Calculated properties

hydroxylated monoclinic ZrO2(-111) surface (4.5 bridging OH/nm²), surface Zr atom (bonded to 6 O, and to Cl of the adsorbate; 1.6 Å below the adsorbate-free surface's top heavy atom; one of 2 alike) beside reacted SiHCl3 (split into Cl2HSi (on O and Zr) and Cl (on Zr)), coverage 0.75 × 10¹⁴ cm⁻²
functional: PBEsol ΔSCF on r²SCAN+rVV10 geometries
remark: its lab check passed, but had no case like this; other products may be lower; less sure for a transition metal in a compound
zirconium 3d5/2 core-electron binding energy shift (ΔCEBE) from the same level in the substrate: 0.15 eV